Formula, Case, Method, Remark, "Solution energy (hexagonal La2O3 consumed, monoclinic ZrO2 formed) [eV per La]"
unsupported (-111) nanosheet comprising 6 cationic layers of m-ZrO2 (P21/c), "H2O coverage of 2 per face, 2 La in place of Zr and 1 missing O per 44 Å² cell, dopants in the second cation plane from the surface", LDA on r2SCAN+rVV10 geometries, not checked against measurements, 0.462